Within DFT (r2SCAN), Ir$_{6}$Cu$_{3}$Mg$_{2}$Zn [Cmm2] is found to have a mean bond length at the Mg site for 12-fold coordination of 2.748 angstrom.